First-principles data

Crystal; Symmetry; Case; Functional; Remark; ω_max(Γ) [cm⁻¹]
tetragonal Ru2Mo2Si3Ge; P4mm; -; PET-OMat-S (machine-learned potential); without LO-TO splitting; 408
triclinic C14N2H6SeS; P1; at 3 gigapascals; r2SCAN+D3(BJ); without LO-TO splitting; 3258
Rb2CdGeSe4; I-4; -; PET-MAD-S 1.6 (machine-learned potential); without LO-TO splitting; 265
C34H26; P-1; at 1.5 GPa; rVV10; without LO-TO splitting; 3141
orthorhombic Fe5Al6; Immm; -; EAM (force field); without LO-TO splitting; 300
orthorhombic In7AlSb8; Pmm2; -; PET-OMAD-S (machine-learned potential); "doubtful: this method may have relaxed the cell to another structure than the given one; without LO-TO splitting"; 152
Lu3Ta2N5O2; I4/mmm; -; MACE-MPA-0 (machine-learned potential); without LO-TO splitting; 970
Al5Ga3N4As4; R3m; -; PET-MAD-S 1.6 (machine-learned potential); without LO-TO splitting; 770
rhombohedral CS14; R-3m; at 1.5 gigapascals; DFT (LDA); without LO-TO splitting; 1530
Sc2ZrIn; P4/mmm; -; PET-OMat-S (machine-learned potential); without LO-TO splitting; 203
orthorhombic Ru3PtAl4; Pmmm; -; DFT-PBEsol; without LO-TO splitting; 355
tetragonal Ti2Ir3CuSi4; P-4m2; -; DFT-PBEsol; without LO-TO splitting; 447
monoclinic NaTlAs; C2/m; -; PET-MAD-S 1.6 (machine-learned potential); without LO-TO splitting; 188
cubic Re3Si; Pm-3n; -; DFT-PBEsol; without LO-TO splitting; 303
orthorhombic BaSrAl2F10; Imm2; -; PET-MAD-S 1.6+D3(BJ) (machine-learned potential); without LO-TO splitting; 851
monoclinic Ga2PAs; Cm; under biaxial strain of +2% in the (010) plane; DFT-r2SCAN; without LO-TO splitting; 351
trigonal InAlPSb; P3m1; -; AM05; without LO-TO splitting; 340
orthorhombic Ca2Pt2Ga; Immm; -; PET-OMat-S (machine-learned potential); without LO-TO splitting; 212
Au2CuPbS4; I-42m; -; DFT-PBEsol; without LO-TO splitting; 304
orthorhombic Ga3AlNP3; Amm2; -; GFN1-xTB (tight binding); without LO-TO splitting; 364
monoclinic La2AlLuO6; Pm; -; MACE-MPA-0 (machine-learned potential); without LO-TO splitting; 682
tetragonal MoFe2Pt; I-4m2; -; SevenNet-l3i5 (machine-learned potential); without LO-TO splitting; 209
ZrSiTe; -; atomically thin sheet, +1% uniaxial strain along the shortest lattice vector; DFT-PBEsol; without LO-TO splitting; 337
tetragonal PtCoGeSi; P4mm; -; MACE-MPA-0 (machine-learned potential); without LO-TO splitting; 344
trigonal Ba3PbSn2O9; P-3m1; -; MACE-MPA-0 (machine-learned potential); without LO-TO splitting; 669
monoclinic Ba3Pd2P4; C2/m; -; DFT-PBEsol; without LO-TO splitting; 362
trigonal Zr2TiS6; P-31m; -; DFT (LDA); without LO-TO splitting; 345
tetragonal TaRu4; I4/m; -; MACE-MPA-0 (machine-learned potential); without LO-TO splitting; 172
tetragonal C6H8FNS2; P41; -; SevenNet-0+D3(BJ) (machine-learned potential); without LO-TO splitting; 3282
tetragonal Ag8Zr; I4/mmm; -; DFT-HSE06; without LO-TO splitting; 165
cubic Ba2GaNbO6; Fm-3m; -; DFT-PBEsol; without LO-TO splitting; 767
rock-salt HfC; Fm-3m; -; DFT-PBEsol; without LO-TO splitting; 456